ordered Cs1.5Rb0.5LiInBr6 (R3m), at the lattice parameters of Cs3RbLi2In2Cl12 by HSE06@PBE => computed smallest direct gap 3.509 eV
Ga2AlSb3 (P3m1) by MACE-MPA-0+D3(BJ) (machine-learned potential) => volume 28.8 Å³ per atom
8H-SiC (P63mc), -3% uniaxial strain along [0001] by GFN1-xTB (tight binding) => hole mass (harmonic mean over directions) 0.750 m_e, energy relative to the unstrained cell 13.79 meV/atom, uniaxial stress, positive in tension -13.12 GPa; vs experiment: SiC (6H, P63mc): hole mass = 1 m_e (p-type, Hall measurements)
NbWMo2 (P2/m), ε_biax = +2% in the (001) plane, all other strains zero by PBE => mean distance to the nearest neighbour 2.780 Å, shortest distance from Nb to its first shell of neighbours 2.790 Å, longest distance from Nb to its first shell of neighbours 2.827 Å